Calculated properties

With r²SCAN, we obtain for TiRh3In2 (P4/mmm) a density of states within about 0.4 eV of the Fermi level of 0.512 states/eV per atom.
With GGA-PBEsol, we obtain for Cs_Ba in Ba2HfTaO6 (Fm-3m) (on 1 of 8 sublattice sites) a density of states within about 0.4 eV of the Fermi level of 0.164 states/eV per atom.